Simulation summary

With r²SCAN, we obtain for Si2GeSn [P3m1] (+3% biaxial strain in the (0001) plane) (remark: without LO-TO splitting) a maximum zone-center phonon frequency (no LO-TO splitting) of 373 1/cm.
Calculations on TaCrH [Amm2] with MACE-MPA-0 (machine-learned potential) (remark: without LO-TO splitting) yield a maximum zone-center phonon frequency (no LO-TO splitting) of 1399 1/cm.
Calculations on sulvanite-type Cu3TaSe4 [P-43m] (+2.4% uniaxial strain along [111], other dimensions held) with r²SCAN (remark: without LO-TO splitting) yield a maximum zone-center phonon frequency (no LO-TO splitting) of 279 1/cm.
Calculations on cubic CdAl [No. 227] with GGA-PBEsol (remark: without LO-TO splitting) yield a maximum zone-center phonon frequency (no LO-TO splitting) of 164 1/cm.